rev-vdW-DF2 run on SiCl4 on Ru(0001) with one hcp-hollow O per four surface Ru atoms in a (2×2) arrangement, coverage 0.99 per nm², intact (remark: not checked against measurements; at best metastable, as a reacted form is lower in r2SCAN+rVV10) finished: adsorption energy (negative if bound) = -0.62 eV
PBEsol ΔSCF on r²SCAN+rVV10 geometries run on bare RuAl(110), F atom (bonded to C; one of 2 alike) of intact adsorbed CF2, coverage 1.00 per nm² (remark: not checked against measurements; at best metastable, as a reacted form is lower) finished: core-level F 1s binding-energy shift (relative to F bonded to C in gaseous CF2, after adding the adsorbate-free surface's work function) = -5.39 eV
transition-state theory on rev-vdW-DF2//r²SCAN+rVV10 run on methylated a-SiO2 slab modeling SiOCH, bearing 2.8 Si-CH3 groups and 1.4 OH groups per nm², reaction OH* + EtOH → OEt* + H2O (EtOH = ethanol), 1.45 nm² cell, gas at 10 Pa (remark: this method missed its lab check on sticking probabilities; one patch of a glass that a learned potential made; the slab may have a lower form; with estimated vibrations) finished: Arrhenius activation energy of the reaction from the adsorbed state (250 °C) = 1.13 eV, log10 of the rate constant of the reaction from the adsorbed state in s⁻¹ (250 °C) = 0.7, log10 of the reverse rate constant in s⁻¹ (250 °C) = 4.1, log10 of the reaction probability per collision (250 °C) = -9.9
LDA run on Ca-substituted rocksalt MgO (8 Ca_Mg per 16-f.u. cell), one quasi-random cell, stress-free, space group P1, pseudocubic axes a ≤ b ≤ c (remark: not checked against measurements) finished: lattice constant a = 4.464 Å, lattice constant b = 4.466 Å, lattice constant c = 4.466 Å, volume per formula unit = 22.26 Å³, largest deviation of a cell angle from 90° = 0.2 degrees
r²SCAN+rVV10 run on mono-H-terminated Si(111), one H per top-layer Si, etch step (*Si)GeI3 + HCl(g) → *SiH + GeI3Cl(g) (HCl breaking the last Ge-Si back bond), 1.15 nm² cell finished: zero-point correction to the activation barrier (from the adsorbed state) = -0.10 eV, zero-point correction to the transition-state energy (relative to the separated reactants) = -0.07 eV, zero-point correction to the adsorption energy before reaction = 0.03 eV, zero-point correction to the reaction energy (from the separated reactants to the separated products) = 0.05 eV
RPBE-D3//r²SCAN+rVV10 run on TiCl4 adsorbed on bare wurtzite ZnO(10-10), coverage 0.75 per nm², intact (remark: not checked against measurements; at best metastable, as a reacted form is lower in r2SCAN+rVV10) finished: adsorption energy (negative if bound) = -2.83 eV
r²SCAN+rVV10 run on otherwise clean Al0.25Ga0.75N(10-10), reaction Mg(C5H5)2(g) + NH2* → NH(MgC5H5)* + C5H6(g) (exchange with a surface group; the two bonds swap partners) at a surface Ga atom, a neighbouring N bears H, 1.29 nm² cell (remark: one random arrangement of the alloy) finished: length of the new Mg-N bond in the product = 2.06 Å
r2SCAN run on In2O3 (Ia-3) with Cl on 4.17% of the O sites (1.9×10²¹ cm⁻³), periodic array of neutral dopants, at the undoped r2SCAN lattice, no spin-orbit coupling (remark: the same calculation in HSE06 missed its lab check) finished: Fermi level above the valence band edge = 3.358 eV, rise of the absorption edge = 1.736 eV, optical effective mass of the electrons = 0.467 m_e, unscreened plasma energy = 2.37 eV
HSE06 on r²SCAN+rVV10 geometries run on monoclinic ZrO2, space group P21/c, with Si substituted on 6.25% of the cation sublattice, clamped to the polar phase's (001) plane at 0% biaxial strain, in its own lowest orientation, one quasi-random Zr30Si2O64 cell (remark: not checked against measurements) finished: calculated band gap (counting any defect levels) = 5.41 eV
r2SCAN run on rutile F2Mg [P42/mnm, #136], substitutional molybdenum on the magnesium site (remark: the spin is unsure) finished: unpaired electrons (charge +3) = 1, unpaired electrons (charge +2) = 2, unpaired electrons (charge +1) = 3, unpaired electrons (charge 0) = 2, unpaired electrons (charge -2) = 4, local moment on the Mo atom (charge +3, in its PAW sphere) = 0.88 μB
PBEsol run on lanthanum rhodium germanide (LaRhGe3) [I4mm, #107], r2SCAN structure finished: mean Fermi velocity = 6.04 ×10⁵ m/s
RPBE//r²SCAN+rVV10 run on hydroxylated monoclinic HfO2 (001) slab, 7.6 bridging OH per nm², 5.7 OH per nm² replaced by Cl, reaction OH(surface) + HCl(g) → Cl(surface) + H2O(g), 1.05 nm² cell (remark: not checked against measurements) finished: mean reaction energy (from zero up to this coverage) = 0.06 eV, mean reaction energy (from 3.8 per nm² up to this coverage) = 0.30 eV
r²SCAN with half a core hole run on amorphous mixed oxide of indium, gallium and zinc in the atomic proportions 5:1:3, O atom (neighbours In at 2.09 Å (which has 5 O), In at 2.11 Å (5 O), In at 2.15 Å (5 O); 1.93 Å from the defect) at an O vacancy (charge +2; the missing O was bonded to 4 In; nearest metals In at 2.1 Å, In at 2.4 Å, In at 2.5 Å, In at 2.6 Å and Zn at 3.7 Å), 1 eV broadening, energy scale calibrated to ZnO's measured peak (remark: such values missed their lab check; a learned potential made the glass) finished: onset of the O K-edge absorption (where the cross-section reaches 0.25 Mb) = 530.90 eV, centroid of the O K-edge absorption (over 528 to 548 eV) = 538.20 eV, peak energy of the O K-edge absorption (1st of 3 peaks) = 533.1 eV, peak energy of the O K-edge absorption (2nd of 3 peaks) = 536.3 eV, peak energy of the O K-edge absorption (3rd of 3 peaks) = 540.4 eV
r²SCAN+rVV10//rev-vdW-DF2 run on reaction TiCpCl3* + H* → TiCl3* + CpH* on Si-terminated C54-TiSi2(111) (remark: this method puts whole depositions too far uphill) finished: reaction energy (each species adsorbed separately) = 0.41 eV
PBE0-D3(BJ)//ωB97X-D3(BJ) run on unimolecular decomposition of GeH3Br(g) to GeH2Br(g) and H(g) (remark: not checked against measurements) finished: bond dissociation energy at 0 K = 3.34 eV
r2SCAN run on the asymmetric 52.2° grain boundary (3 -4 0)/(2 -11 10) (Σ75) in fcc Ir finished: radius of the largest interstitial hole, to the nearest nucleus = 2.28 Å
ωB97M-V//ωB97X-D3(BJ) run on gas-phase dissociative ionization e⁻ + Ir(iPr-amd)(CO)2 → Ir(iPr-amd)(CO)⁺ + CO + 2 e⁻, iPr-amd: N,N'-diisopropylacetamidinato (remark: not checked against measurements) finished: thermochemical threshold energy at 0 K = 9.28 eV
r²SCAN on HSE06 geometries run on zinc blende GaP [F-43m, #216], gallium–phosphorus divacancy, charge -3, spin 1/2, about Cs symmetry, nucleus: Ga with 3 P at 2.42 to 2.53 Å and 1 Ga at 2.82 Å, 3.46 Å from the atom with the most spin, mean of 2 alike finished: net spin on the atom (in its Voronoi cell) = 0.048 electrons
B3LYP-D4/C-PCM run on the first intermediate in the aqueous cleavage of the Ge-O bond of Ge(OH)2F-OGe(OH)3 (a cluster model of GeO2) by acid hydrolysis with H3O⁺, 3 further explicit waters, etchant at 1 mol/L, associative path; at this point: adduct finished: Ge-O distance (bond to the leaving group) = 1.778 Å
PBE0-D3(BJ) run on gas-phase reaction SnMe3(NEt2) → SnMe3(NHEt) + C2H4 (remark: not checked against measurements) finished: activation enthalpy at 298 K (one step) = 242.7 kJ/mol, activation entropy at 298 K and 1 bar (one step) = 2 J/(mol K)
ωB97M-V//ωB97X-D3(BJ) run on dissociative attachment process e + WClBr2 → Br⁻ + WClBr in the gas phase (remark: not checked against measurements; a ground state's spin is unsure) finished: thermochemical threshold energy at 0 K = 0.50 eV
r²SCAN+rVV10 run on atomic Cl adsorbed on fluorinated bixbyite In2O3(111), with 10.1 F per nm², coverage 0.56 per nm² (remark: distant slab atoms move, so it may depend on the cell's size; one of several forms of this termination) finished: net Bader charge on the adsorbate = -0.32 e, vacuum level shift on adsorption = -0.15 eV, magnitude of the adsorbate's Hirshfeld spin moment = 0.42 μB
r²SCAN+rVV10 run on one Ca adatom on freestanding monolayer h-BN with a ring vacancy of six atoms whose 6 edge atoms each bear one H, at the transition state for passing through finished: distance from the sheet's mid-plane = 0.00 Å, Bader charge of Ca = 1.21 e, Hirshfeld moment of Ca = 0.08 μB, net spin moment = 0 μB, shortest Ca-H distance = 2.10 Å, shortest Ca-B distance = 2.39 Å
r²SCAN-D4/SMD//B3LYP-D4 with no outer waters run on aqueous conversion of [In(HPO4)(H2O)5]⁺ (octahedral, singlet, ligand bound by 1 phosphoryl O, protonated at phosphoryl O) to [In(HPO4)(H2O)6]⁺ (pentagonal bipyramidal, singlet, ligand bound by 1 phosphoryl O, protonated at phosphoryl O), balanced by liquid water; ligand, in any protonation state: phosphate (remark: not checked against measurements) finished: standard Gibbs energy change at 25 °C = 19.4 kJ/mol
PBEsol run on isolated Mo atom on Rh(111) precovered with 1/4 monolayer of Cl (remark: it has partly or wholly broken a bond of the surface; the added element's arrangement is assumed) finished: distance to the nearest Rh atom (at the easiest hop's saddle) = 2.25 Å, height above the clean surface's outermost atom (at the easiest hop's saddle) = -0.12 Å, Bader charge (at the easiest hop's saddle) = 1.08 e, magnitude of its Hirshfeld spin moment (at the easiest hop's saddle) = 0.00 μB
HSE06 run on Hf0.5Zr0.5O2 with the tetragonal P42/nmc structure, stress-free, one quasi-random Hf16Zr16O64 cell (remark: the same calculation in r2SCAN+rVV10 missed its lab check; functionals disagree widely) finished: mean static permittivity (at fixed strain) = 62.9, lowest principal static permittivity (at fixed strain) = 17.8, middle principal static permittivity (at fixed strain) = 85.1, highest principal static permittivity (at fixed strain) = 85.8
r2SCAN run on amorphous InGaZnO4, In atom (with a share of the trapped electrons; neighbours O at 2.12, 2.14 and 2.17 Å; nearest metal Zn at 2.62 Å; 2.55 Å from the defect) at interstitial H (charge -1; as a hydroxyl; nearest metals In at 2.6 Å, Zn at 2.6 Å, Ga at 2.7 Å, Ga at 2.8 Å and In at 3.0 Å) (remark: not checked against measurements; a learned potential made the glass; metals trap two of the electrons, and in HSE06 such forms are almost never as stable as charge +1; includes a lasting rearrangement of the glass; without the cell's charged background, about 0.2 eV higher per unit of positive charge; with the core hole its sign may differ) finished: initial-state In 1s binding-energy shift (relative to its element's mean in the defect-free film) = 0.16 eV, initial-state In 1s binding-energy shift (relative to the same atom without the defect) = 0.23 eV
CCSD(T)//ωB97X-D3(BJ) run on gaseous ScMe2, name: dimethylscandium (remark: not checked against measurements; spin-contaminated) finished: adiabatic electron affinity = 0.95 eV, anion vertical detachment energy = 0.96 eV
r²SCAN+rVV10 run on dicobalt hexacarbonyl tert-butylacetylene adsorbed on bare monoclinic ZrO2(-111), coverage 0.75 per nm², reacted: 2 of its O on 1 Zr, 1 of its Co on 1 O, rearranged, and in the adsorbate 1 Co-C bond opened and 1 C-C and 1 Co-C bonds formed (remark: not checked against measurements; other products may be lower) finished: reactive adsorption energy from the gas (negative if exothermic) = -2.07 eV
PBEsol + Boltzmann transport with a constant mean free path run on LaPt2Ge2 [P4/nmm], r2SCAN structure (remark: the same calculation in r2SCAN missed its lab check; so anisotropic that a polycrystal's value can lie far from the mean) finished: ordinary weak-field Hall coefficient at 295 K (negative if electron-like) (field along a) = 0.436 ×10⁻¹⁰ m³/C, ordinary weak-field Hall coefficient at 295 K (negative if electron-like) (field along c) = 0.057 ×10⁻¹⁰ m³/C, ordinary weak-field Hall coefficient at 295 K (negative if electron-like) (averaged over directions) = 0.309 ×10⁻¹⁰ m³/C
HISS + transition-state theory with a kT/h prefactor run on Si dangling bond with threefold C back-bonding near the nitrided SiO2/4H-SiC interfaces on the polar c-plane faces, 0.7 Å into the 4H-SiC from interface 1, the Si face, (0001), of 4H-SiC against nitrided SiO2, total charge 0, reaction: Si-H + H′2 → Si-H′ + HH′ (remark: one path at one site in one model; the same calculation in HSE06 missed its lab check) finished: log10 of the zero-point-corrected forward rate per second (at 125 °C) = -19.7, log10 of the zero-point-corrected forward rate per second (at 400 °C) = -6.2, log10 of the zero-point-corrected reverse rate per second (at 125 °C) = -19.8, log10 of the zero-point-corrected reverse rate per second (at 400 °C) = -6.2
RPBE on r²SCAN geometries run on Ti [P63/mmc, #194], substitutional cobalt dopant (remark: not checked against measurements) finished: solution energy (against bulk Co) = 0.29 eV